1. TiMoC [R3m], chromium incorporated on the molybdenum sublattice (site 2 of 2), 1 in every 8 substituted: DFT (LDA) (remark: doubtful: it includes the strain energy of another functional's geometry) ΔE_sub 0.4 eV
2. wakefieldite (yttrium orthovanadate), chromium incorporated on the vanadium sublattice, 1 in every 8 substituted: DFT-r2SCAN (remark: doubtful) ΔE_sub 2.8 eV
3. ordered PdTeSe0.5S0.5, chlorine incorporated on the selenium sublattice in a sheet, 1 in every 4 substituted: r2SCAN+D3(BJ) ΔE_sub -0.4 eV
4. Bi2Si3O9 [P63/m], selenium incorporated on the oxygen sublattice (next to 2 Si), 1 in every 18 substituted: revTPSS (remark: doubtful: it includes the strain energy of another functional's geometry) ΔE_sub 4.7 eV
5. TiMoMn4 [F-43m], silver incorporated on the titanium sublattice, 1 in every 4 substituted: DFT-HSE06 ΔE_sub 1.8 eV
6. 4H-tin(IV) sulfide [P63mc], zinc incorporated on the tin sublattice, 1 in every 8 substituted: rVV10 ΔE_sub 1.8 eV
7. Ba5Ag [P4/mmm], Pt substituting for Ag, 1 in 4: MS-PBEl ΔE_sub -0.7 eV
8. ZrTaCSn [P-3m1], oxygen incorporated on the carbon sublattice (next to 6 Zr), 1 in every 8 substituted: DFT-HSE06 ΔE_sub -2.4 eV
9. B20 PtAl [P213], manganese incorporated on the platinum sublattice, 1 in every 16 substituted: DFT-PBEsol ΔE_sub 2.1 eV
10. BaAg2SiSTe3 [Cm], gallium incorporated on the silicon sublattice, 1 in every 4 substituted: DFT-HSE06 ΔE_sub 0.2 eV
11. silver tetrathiophosphate [Pmn21], germanium incorporated on the silver sublattice (site 1 of 2), 1 in every 12 substituted: DFT-HSE06 (remark: doubtful: it includes the strain energy of another functional's geometry) ΔE_sub 1.8 eV
12. Zr3AlC2 MAX phase [P63/mmc], Bi substituting for Zr (6-fold site), 1 in 18: DFT-r2SCAN ΔE_sub 7.5 eV
13. TaMoN [P4/nmm], Zr substituting for Mo, 1 in 8: GAM ΔE_sub 0.8 eV
14. Mg3Zr2 [R-3m], Nb substituting for Zr, 1 in 14: DFT-r2SCAN ΔE_sub 0.6 eV
15. ordered Ga0.75Al1.25NP [Pm], mercury incorporated on the gallium sublattice (next to 3 N and 1 P), 1 in every 6 substituted: r2SCAN+SOC ΔE_sub 1.7 eV
16. La6AuGa [C2/m], zinc incorporated on the gallium sublattice, 1 in every 4 substituted: DFT-PBEsol ΔE_sub 0.5 eV